DFT results

a single Sn adatom on Ta(110)
functional: RPBE
remark: the same calculation in r2SCAN+rVV10 missed its lab check on metal adatoms
adsorption energy referenced to the isolated gas-phase atom (negative if bound): -3.636 eV

a single Co adatom on Cu(111) with W in a quarter of its top layer
functional: GGA-PBEsol
remark: the same calculation in r2SCAN+rVV10 missed its lab check on metal adatoms; the adatom is metastable, as it's lower once it enters or rearranges the surface; functionals disagree on its spin; the added element's arrangement is assumed
adsorption energy referenced to the isolated gas-phase atom (negative if bound): -4.523 eV

single F adatom on bare CoSi2(111), ending in a Si-Co-Si trilayer
functional: rev-vdW-DF2
remark: not checked against measurements
adsorption energy referenced to the isolated gas-phase atom (negative if bound): -4.890 eV

a single Pd adatom on Si(111), with one F on each top Si atom
functional: r²SCAN+rVV10
remark: this method missed its lab check on metal adatoms; the adatom is metastable, as it's lower once it enters or rearranges the surface; it lies within the top layers, so is no ordinary adatom; an idealized termination
adsorption energy referenced to the isolated gas-phase atom (negative if bound): -3.637 eV

Ti adatom on Mo(211)
functional: GGA-PBEsol
remark: the same calculation in r2SCAN+rVV10 missed its lab check on metal adatoms
adsorption energy referenced to the isolated gas-phase atom (negative if bound): -6.117 eV

single Ta atom adsorbed on the Rh(111) surface at a biaxial tensile strain of 1.5%
functional: RPBE
remark: the same calculation in r2SCAN+rVV10 missed its lab check on metal adatoms
adsorption energy referenced to the isolated gas-phase atom (negative if bound): -7.387 eV

a single W adatom on Ru(0001) with Mo in a quarter of its top layer
functional: RPBE
remark: the same calculation in r2SCAN+rVV10 missed its lab check on metal adatoms; the added element's arrangement is assumed
adsorption energy referenced to the isolated gas-phase atom (negative if bound): -6.468 eV